Simulation summary

With r2SCAN+U, we obtain for cobalt antimonate (No. 162) (calculated at 600 K) a 50% thermal conductivity accumulation frequency at 100 nm grain size of 98 cm⁻¹ and a 90% thermal conductivity accumulation frequency at 100 nm grain size of 338 cm⁻¹.

Calculations on CaFeO$_{2}$Cl (No. 12) with r2SCAN+U yield a maximum phonon frequency of 659 cm⁻¹, an ω$_{LO}$,max at Γ of 659 cm⁻¹, a centroid of the phonon DOS of 293 cm⁻¹, an equivalent Debye temperature for the first phonon frequency moment of 563 K, a largest gap in the phonon spectrum of 0 cm⁻¹ and a zero-point energy (ZPE) of 54.6 meV atom⁻¹.

Calculations on BaSn$_{2}$S$_{3}$ (No. 11) with HSE06 + spin-orbit coupling yield a ratio of electrical conductivity to relaxation time along the highest-conductivity axis at 900 K without doping of 0.00012 ×10¹⁸ per Ω m s, an undoped σ/τ along the second-best conducting axis at 900 K of 4.8e-05 ×10¹⁸ per Ω m s and an undoped electrical conductivity normalised by relaxation time τ (third principal axis, 900 K) of 3.1e-05 ×10¹⁸ per Ω m s.

With r2SCAN+rVV10 and PBEsol, we obtain for KGd$_{2}$CuSe$_{4}$ (No. 63) a wavenumber of the highest-lying longitudinal polar phonon of 214 cm⁻¹.